crystal; symmetry; case; theory; remark; result
NaReF6; R-3m; -; r²SCAN; doubtful: the average over energy may be far from the value at the Fermi level itself, and can even change the other way; electronic DOS in a window of about ±0.2 eV centered on the Fermi energy 0.675 states/eV per atom
MoIr2Co; Ama2; -; r²SCAN; -; "electronic DOS in a window of about ±0.2 eV centered on the Fermi energy 0.535 states/eV per atom; degree of spin polarisation around EF 3.01 %; largest local spin magnetic moment μ_spin 1.570 μ_B"
Hf3Zr3PtSb2; P-62m; +1% biaxial (11-20) strain at constant perpendicular cell length; GGA-PBEsol; -; "electronic DOS in a window of about ±0.2 eV centered on the Fermi energy 0.624 states/eV per atom; E_strain 3.864 meV/atom; average in-plane stress (tensile positive) 2.887 GPa"
SrCuS2; Cmcm; -; N12; -; electronic DOS in a window of about ±0.2 eV centered on the Fermi energy 0.153 states/eV per atom